Computed values

KInS<sub>2</sub>(11-20) slab (R-3m), 3.9 Å film by LDA → ionisation energy 5.4 eV
ZnO (zinc(II) oxide), slab model of the (10-10) surface, about 14 Å thick, with Cd for the outermost Zn by r2SCAN → ionisation energy 5.1 eV
α-sodium azide(100) slab, 11.8 Å film by HSE06@PBE → ionisation energy 6.3 eV
edgarbaileyite (Hg<sub>6</sub>Si<sub>2</sub>O<sub>7</sub>), 2D sheet, 2 layers by PBE+D3(BJ) → ionisation energy 5.8 eV